Simulation summary

With DFT-PBEsol, we obtain for trigonal ZnCdEuP2 in #156 (+3% biaxial strain in the (11-20) plane) a net magnetization of 1.40 μB/atom.

With DFT-PBEsol, we obtain for monoclinic MnSeTe in #14 (+1.2% uniaxial strain along [001]) a net magnetization of 0.33 μB/atom.

With DFT-PBE, we obtain for orthorhombic Mn2Zn2N in #65 a net magnetization of 0.00 μB/atom.

With PBE+U, we obtain for trigonal Mn2YLaO6 in #164 a net magnetization of 0.80 μB/atom.

With WC, we obtain for Sr2TiRuO6 in P4/mbm (+1% biaxial strain in the (001) plane) a net magnetization of 0.16 μB/atom.

With DFT-PBEsol, we obtain for tetragonal Fe3PtCo3W in #115 a net magnetization of 1.14 μB/atom.

Calculations on HfCrSb2 in P-3m1 with DFT-PBEsol yield a net magnetization of 0.00 μB/atom.

With DFT-PBE, we obtain for Cu3Au-type Pd3Mn a net magnetization of 1.13 μB/atom.

Calculations on Fe3Ni3Si2 in Pmmm (-2% biaxial strain in the (100) plane) with DFT (LDA) yield a net magnetization of 0.77 μB/atom.

With DFT-PBEsol, we obtain for orthorhombic NiPtFe2 in #47 a net magnetization of 1.58 μB/atom.

With revTPSS, we obtain for orthorhombic Sn2AuCo5 in #38 a net magnetization of 0.72 μB/atom.

With DFT-r2SCAN, we obtain for Li2Hf2MnF14 in C2/m a net magnetization of 0.16 μB/atom.

Calculations on tetragonal In2NiCo in #123 (+2% biaxial strain in the (100) plane) with DFT (LDA) yield a net magnetization of 0.07 μB/atom.

Calculations on orthorhombic FeVS2F2 in #25 with SCAN yield a net magnetization of 0.74 μB/atom.

With WC, we obtain for an ultrathin sheet of VOCl (+2% biaxial strain in its plane) a net magnetization of 0.67 μB/atom.

With DFT-PBE, we obtain for orthorhombic MnNi in #38 (at 5 GPa) a net magnetization of 0.00 μB/atom.